First-principles data

Calculations on the band of the O-H stretch of weakly hydrogen-bonded OH bonded to Si (the higher in wavenumber of 2 such; 2 modes per cell) at the reacting site before the step O-H* + SiMe3(NMe2) → O-SiMe3* + HNMe2 on (101)-oriented alpha-cristobalite SiO₂ with 4.9 Q3 Si-OH surface sites per nm² (supercell cross-section 1.6 nm²) with HSE06-D3(BJ) (remark: such values missed their lab check in r2SCAN+rVV10) yield a harmonic band position averaged over modes with intensities as weights of 3840 cm⁻¹.
With HSE06, we obtain for a near-interface oxygen vacancy in the a-Al₂O₃/ZnO(11-20) stack (3.9 Å deep in ZnO, measured from interface 2, 4-fold coordinated by Zn) (remark: one site in one model) a total spin magnetisation in charge state 0 of 0.00 Bohr magnetons and a smallest Zn-Zn interatomic distance across the vacant site (charge state 0) of 2.83 Å.